At the r2SCAN level, an O atom (bonded to 4 In; 3.84 Å from the defect) at an O vacancy holding two H (charge +2; as one H on metal and a hydroxyl; the missing O was bonded to 3 In and 1 Zn; nearest metals In at 2.1 Å, In at 2.1 Å, In at 2.6 Å, Zn at 2.9 Å and In at 3.2 Å) in amorphous In-Zn oxide (In:Zn = 2:1) (remark: such values missed their lab check; a learned potential made the glass; the sign means little, as η is near 1) shows a C_Q (e²qQ/h) of ¹⁷O of -1.82 MHz and an asymmetry parameter η of the electric field gradient tensor of 0.93.